First-principles data

N2O adsorbed on α-cristobalite SiO2(101) with 2.4 OSiMe3 and 2.4 OH per nm², coverage 0.61 per nm², reacted: CH3N2O (with CH3 from the surface, on Si) by rev-vdW-DF2//r2SCAN+rVV10 (remark: not checked against measurements; one of several forms of this termination; other products may be lower) → adsorption energy of the reacted state relative to the gas-phase molecule (negative if exothermic) -0.58 eV
surface reaction MoOBr(a) → MoO(a) + Br(a) on the Si termination of hexagonal MoSi$_2$(10-11) by RPBE//rev-vdW-DF2 (remark: the surface itself rearranges) → intrinsic activation energy of the surface step, from the adsorbed reactant 0.78 eV
amorphous InGaZnO4 (cooled at 3 K/ps), In atom (neighbours O at 2.05, 2.15, 2.16, 2.21, 2.22 and 2.25 Å; nearest metal Ga at 3.01 Å), defect-free, quenched sample 4 by r2SCAN ΔSCF (remark: not checked against measurements; a learned potential made the glass) → E$_B$(In 3d) − ⟨E$_B$(In 3d, defect-free film)⟩ -0.07 eV
amorphous oxide of In and Ga in the atomic ratio 2:1, O atom (bonded to 4 In; 3.05 Å from the defect) at interstitial H (charge -1; as a hydroxyl; nearest metals Ga at 2.4 Å, In at 2.7 Å, In at 2.8 Å, In at 2.8 Å and In at 3.2 Å) by r2SCAN (remark: not checked against measurements; a learned potential made the glass; it may ionize in a larger cell; metals trap two of the electrons, and in HSE06 such forms are almost never as stable as charge +1; without the cell's charged background, about 0.2 eV higher per unit of positive charge; with the core hole its sign may differ) → O 1s BE shift (initial state only) vs. mean O BE of the defect-free film -0.12 eV, initial-state O 1s core-level shift (CLS) from the same atom's binding energy in the pristine structure 0.21 eV
the reaction Ru(C2H5)Cp(CO)2* → Ru(C2H5)(CO)2* + (Cp)* on Ru(0001) precovered with 7.5 H per nm², 1.59 nm² cell by r2SCAN+rVV10//rev-vdW-DF2 (remark: the same calculation in rev-vdW-DF2 missed its lab check on clean surfaces' barriers; DFT didn't follow the whole path) → intrinsic activation energy of the surface step, from the adsorbed reactant 0.58 eV, energy of the activated complex relative to the reactant in the gas phase -2.50 eV
Rh(111) with adsorbed CCHCHCHCCH$_2$CH$_2$CO by rev-vdW-DF2 → smallest bond length between C of the adsorbate and Rh of the surface 1.93 Å, smallest bond length between O of the adsorbate and Rh of the surface 2.17 Å, max. C-C bond length (adsorbate) 1.53 Å, d_C–O of the adsorbed species 1.25 Å
BAs (F-43m), in tension along [100], other stresses relaxed by PBEsol → tensile Cauchy stress σ at a strain of 1% 2.50 GPa, tensile Cauchy stress σ at a strain of 2.5% 6.26 GPa, tensile Cauchy stress σ at a strain of 5% 12.5 GPa, tensile Cauchy stress σ at a strain of 7.5% 18.6 GPa, tensile Cauchy stress σ at a strain of 10% 24.4 GPa, tensile Cauchy stress σ at a strain of 12.5% 29.9 GPa
clean monoclinic HfO$_2$(-111) slab, surface Hf atom (bonded to 6 O, and to O of the adsorbate; 1.3 Å below the adsorbate-free surface's top heavy atom; one of 2 alike) beside intact adsorbed acetic acid, coverage 0.76 per nm² by HSE06 ΔSCF on r2SCAN+rVV10 geometries (remark: its lab check passed, but had no case like this; at best metastable, as a reacted form is lower; less sure for a transition metal in a compound) → Hf 4f7/2 BE shift from the substrate signal 0.05 eV
cyclopentadienyl on the Mo(110) surface, 1.12 nm² cell by optB88-vdW//rev-vdW-DF2 (remark: not checked against measurements) → average formation energy per adsorbed species at 0.9 per square nanometre, relative to CH$_4$ and H$_2$ in the gas phase 3.63 eV, average formation energy per adsorbed species at 1.8 per square nanometre, relative to CH$_4$ and H$_2$ in the gas phase 3.63 eV, average formation energy per adsorbed species at 2.7 per square nanometre, relative to CH$_4$ and H$_2$ in the gas phase 3.71 eV, average formation energy per adsorbed species at 3.6 per square nanometre, relative to CH$_4$ and H$_2$ in the gas phase 3.77 eV
4H-CSi (P6$_3$mc), Ta interstitial, net spin 1 μB at charge +4 and 0 μB at charge +3 by HSE06 + one-dimensional multiphonon theory (remark: the same atoms are lower as another defect; an unsure charge correction; the repulsion is overstated; depends on where the coupling is taken; such values missed their lab check badly, and real capture can be far faster) → hole capture cross-section σ$_p$ at 300 K via direct multiphonon emission, defect charge q = +3 before capture 4.1e-22 cm², hole capture cross-section σ$_p$ at 150 K via direct multiphonon emission, defect charge q = +3 before capture 4.8e-24 cm², hole capture cross-section σ$_p$ at 450 K via direct multiphonon emission, defect charge q = +3 before capture 3.2e-21 cm², hole capture coefficient C$_p$ at 300 K by direct multiphonon capture, initial charge state +3 3.8e-15 cm³/s, activation energy of the hole capture cross section near 300 K for charge state +3 0.14 eV
amorphous mixed oxide of indium, gallium and zinc in the atomic proportions 3:1:2, In atom (bonded to 6 O; 3.51 Å from the defect) at an O vacancy holding two H (charge 0; as two H on metals; the missing O was bonded to 4 In; nearest metals In at 1.9 Å, In at 2.2 Å, In at 2.4 Å, In at 2.4 Å and Ga at 3.4 Å) by r2SCAN (remark: such values missed their lab check, which had only other elements; a learned potential made the glass) → ¹¹⁵In NQCC (C_Q) -249 MHz, asymmetry parameter η of the electric field gradient tensor 0.46
nitrogen vacancy near the Al$_2$O$_3$/GaN(0001) interface, 0.9 Å into the GaN from interface 2, the N face, (000-1), of GaN against Al2O3, at a site bonded to 1 Al + 3 Ga by HSE06 (remark: one site in one model) → net spin magnetic moment in charge state +3 0.00 μ_B, d$_{min}$(Ga–Ga) across the vacancy, q = +3 3.83 Å
uncovered Pt(111) surface, reaction Cl* + SiMe3* → SiMe3Cl (ligand's removal by a reducing agent's fragment; following SiMe3Cl → SiMe3* + Cl*; the grafted Si is bonded to one Pt of the surface), 1.07 nm² cell by r2SCAN+rVV10 (remark: its electronic state is in doubt) → net Bader charge of the reacting Si atom at the saddle point 2.66 e, net Bader charge of the reacting Cl atom at the saddle point -0.48 e
wurtzite OZn, N interstitial, charge +1, spin 1, about Cs symmetry, nucleus: O with 4 Zn at 1.93 to 1.98 Å, 2.95 Å from the atom with the most spin, mean of 2 alike by r2SCAN on HSE06 geometries → ¹⁷O C$_Q$ -0.81 MHz, ∫(ρ↑ − ρ↓) dV over the atom's Voronoi cell 0.029 electrons
clean (110)-oriented NiAl surface, surface Ni atom (bonded to 6 Al and 4 Ni, and to O of the adsorbate; 0.1 Å below the adsorbate-free surface's top heavy atom) beside adsorbed atomic O, coverage 1.08 per nm² by r2SCAN ΔSCF on r2SCAN+rVV10 geometries (remark: its lab check passed, but had no case like this) → binding energy of the Ni 2p3/2 photoemission line (zero at the Fermi level, calibrated using one measured line) 852.45 eV, Ni 2p3/2 BE shift from the substrate signal -0.42 eV, initial-state term of ΔE$_B$(Ni 2p3/2) relative to the substrate line -0.13 eV, ΔBE_final(Ni 2p3/2) vs. substrate peak -0.29 eV
dissociation of adsorbed C$_2$H$_4$ into 2 adsorbed CH$_2$ on Cu(111) by r2SCAN+rVV10//rev-vdW-DF2 (remark: not checked against measurements) → Δ$_r$E for separately adsorbed species 1.48 eV